DFT results

| compound | symmetry | case | measured | functional | result |
|---|---|---|---|---|---|
| 33R-SiC | - | under biaxial strain of +2.4% in the (10-10) plane, other dimensions fixed | unstrained SiC (phase not stated): hole mass = 1 m_e | GGA-PBEsol | reciprocal of the direction-averaged inverse hole effective mass 0.650 m_e; strain-induced change in total energy 20.32 meV per atom; mean in-plane stress σ_∥ (positive = tensile) 12.55 GPa |
| infinite-layer YNiO2 | - | - | - | GGA-PBEsol | V/N 11.2 A^3/atom |
| CoAg | P4/nmm | - | - | MACE-MPA-0 (machine-learned potential) | E_form 0.22 eV atom⁻¹ |
| rhombohedral Bi3SbTe6 | #166 | ordered R-3m structure with 0% unlike-atom pairs | - | r2SCAN+rVV10 | ρ_calc 7.274 g cm⁻³; mean nearest-neighbor separation 3.088 Å; lattice parameter a 4.370 Å; c lattice constant 125.4 Å |
| trigonal Nb2Mo2CN3 | #156 | at 6 GPa | - | r²SCAN | ΔV/V_0 -1.755 % |
| Nb2W3TiC6 | P4mm | - | - | r²SCAN | ρ_calc 11.16 g cm⁻³; mean nearest-neighbor separation 2.172 Å; lattice parameter a 3.109 Å; c lattice constant 13.20 Å; average of the 6 shortest interatomic distances from the Nb site 2.206 Å |
| Cs2Mg2Zn6As3P3 | Fmm2 | Fmm2 order with 47% unlike pairs | - | HSE | calculated bandgap 1.12 eV |
| ZrPdCuIn | P-43m | - | - | PET-OMAD-S (machine-learned potential) | S-wave velocity of the polycrystalline material 2.130 km/s; Θ_D (elastic) 278.8 K |